At the r2SCAN level, a (001) slab of MnP-type CrP (5.9 Å thick) (remark: doubtful) shows a density of states within about 0.2 eV of the Fermi level of 1.184 states/eV per atom. According to PBE+D3(BJ), a sheet of WMoS2Se2 (space group Cm) (2 layers) has a cleavage energy of 0.57 J/m².